{"formula": "bilayer of WSiGeN4 (N-Si-N-W-N-Ge-N from the bottom) on MoSi2N4 midway between AbBcBbA BaAcAaB and AbBcBbA CbBaBbC stacking", "case": "atomic planes listed from the bottom, A/B/C for anions, layers strained to share one in-plane unit cell", "xc": "LDA", "remark": "not checked against measurements", "stacking energy relative to AbBcBbA BaAcAaB [meV per unit cell]": 36.11, "interlayer distance between facing atomic planes [Å]": 3.112, "electrostatic potential difference (vacuum above minus vacuum below) [mV]": -542.3}